DFT (LDA) predicts that a sheet of ordered GeSe₀.₅Te₀.₅ [Pmc2₁, orthorhombic] (2-layer) (remark: doubtful) has an ionization potential of 4.46 eV.
DFT-r2SCAN predicts that Se substituting for O in Ca4Bi2O [I4/mmm] (1 in 5) has a lattice constant a of 4.829 Å, a lattice constant c of 16.66 Å, a mean distance from the doped site to its 4 nearest neighbours of 2.683 Å and a change in volume per atom of 4.925 %.